Computed values

LiMn2AsO6 (P1), element: Li
functional: r2SCAN+U
avg. E_bind of Li in the lattice: 4.17 eV per atom
V_avg for 100% Li extraction: 4.17 V
(V_filled − V_empty)/V_empty for Li insertion: 5.7 %
energy above competing phases after complete Li removal: 91 meV per atom
V_avg for complete Li removal: 4.17 V

Li₂Fe₂(SO₄)₂F₃ (P1), element: Li
functional: r2SCAN+U
avg. E_bind of Li in the lattice: 4.89 eV per atom
V_avg for 100% Li extraction: 4.89 V
(V_filled − V_empty)/V_empty for Li insertion: 2.2 %
energy above competing phases after complete Li removal: 114 meV per atom
V_avg for complete Li removal: 4.89 V

LiCoP2O7 (P21), element: Li
functional: r2SCAN+U
avg. E_bind of Li in the lattice: 5.65 eV per atom
V_avg for 100% Li extraction: 5.65 V
(V_filled − V_empty)/V_empty for Li insertion: 10.4 %
energy above competing phases after complete Li removal: 127 meV per atom
V_avg for complete Li removal: 5.65 V

LiTiF₄ (I4₁/a), element: Li
functional: r2SCAN+U
avg. E_bind of Li in the lattice: 3.68 eV per atom
V_avg for 100% Li extraction: 3.68 V
(V_filled − V_empty)/V_empty for Li insertion: 9.8 %
energy above competing phases after complete Li removal: 102 meV per atom

LiGaRh₄O₈ (F4̄3m)
functional: DFT-r2SCAN
avg. E_bind of Li in the lattice: 3.99 eV per atom
(V_filled − V_empty)/V_empty for Li insertion: -0.6 %
V_avg for 100% Li extraction: 3.99 V
energy above competing phases after complete Li removal: 87 meV per atom
energy relative to competing phases after complete removal of lithium: 87 meV per atom

LiCuVF₇ (C2), element: Li
functional: r2SCAN+U
avg. E_bind of Li in the lattice: 5.54 eV per atom
V_avg for 100% Li extraction: 5.54 V
(V_filled − V_empty)/V_empty for Li insertion: 2.3 %
energy above competing phases after complete Li removal: 107 meV per atom
V_avg for complete Li removal: 5.54 V

LiCoP₃O₉ (P2₁), element: Li
functional: r2SCAN+U
avg. E_bind of Li in the lattice: 5.71 eV per atom
V_avg for 100% Li extraction: 5.71 V
(V_filled − V_empty)/V_empty for Li insertion: 2.3 %
energy above competing phases after complete Li removal: 64 meV per atom
V_avg for complete Li removal: 5.71 V

LiCaFeF6 (P42nm), element: Li
functional: DFT-r2SCAN
avg. E_bind of Li in the lattice: 5.78 eV per atom
V_avg for 100% Li extraction: 5.78 V
(V_filled − V_empty)/V_empty for Li insertion: -7.3 %
energy above competing phases after complete Li removal: 41 meV per atom
gravimetric energy density as a cathode for Li-ion batteries: 715 Wh/kg

lithium nickel phosphate (Pc), element: Li
functional: r2SCAN+U
avg. E_bind of Li in the lattice: 4.79 eV per atom
V_avg for 100% Li extraction: 4.79 V
(V_filled − V_empty)/V_empty for Li insertion: -5.4 %
energy above competing phases after complete Li removal: 187 meV per atom
V_avg for complete Li removal: 4.79 V